First-principles data

## As1 Co2 Li1 O6 (C2/m, no. 12)
r2SCAN results
volume per atom: 10 Å³ per atom